DFT results

Within PBE, the (110) surface of NbPt2 [Immm] is found to have a specific surface energy of 1.85 J/m². the cristobalite-type phosphorus oxynitride (0 1 1) surface [I2_12_12_1] was studied in r2SCAN (remark: may be polar), where its specific surface energy equals 2.02 J/m². Within r2SCAN, a (11-20)-oriented surface of CuS (copper(II) sulfide) [P6_3mc] is found to have a specific surface energy of 0.55 J/m². the CsAg3Te2 (0 0 1) surface [C2/m] was studied in r²SCAN+rVV10, where its specific surface energy equals 0.33 J/m².